Calculated properties

We ran r2SCAN on LaMg2 (P6/mmm) and found that its distance between nearest magnesium atoms is 3.11 Å and its distance between nearest lanthanum atoms is 3.39 Å.